When Si on Hf's site next to Si on Hf's site in HfO2 in Pca21 (charge +1, spin 1/2, about C1 symmetry, nucleus: O with 1 Si at 1.76 Å and 2 Hf at 2.17 to 2.29 Å, 2.23 Å from the atom with the most spin) is calculated with r2SCAN on HSE06 geometries (remark: a lower, rearranged state exists; the electron may be partly the host's own; in a test radical the isotropic part was over 25% off the all-electron value), the isotropic ¹⁷O hyperfine coupling a is -51.0 MHz and the axial ¹⁷O hyperfine coupling b (A∥ = a + 2b) is -40.7 MHz.